DFT-PBEsol run on a-SiO2 (4.1 OH/nm²), band of the Si-O stretch of O bonded to Mo and Si (mixed with the symmetric Mo-O stretch of O bonded to Mo and Si; one mode per cell) at the reacting site after the step O-H* + O-MoCl4* → (O)2MoCl3* + HCl (earlier: MoCl5 binds at O-H and loses Cl as HCl), 1.5 nm² cell (remark: one small patch, and a learned potential made the glass; the product may have lower forms) finished: mean bond length ⟨r⟩ of the stretching bonds = 1.640 Å
DFT-PBEsol run on Si(001)-(2×1) slab with the remaining surface sites passivated by chlorine, band of the symmetric As-Cl stretch of Cl bonded to As (one mode per cell) at the reacting site after the step AsCl3(g) → AsCl2* + Cl* (at the two atoms of one dimer (bare Si and bare Si)), 2.4 nm² cell (remark: the product may have lower forms) finished: mean bond length ⟨r⟩ of the stretching bonds = 2.183 Å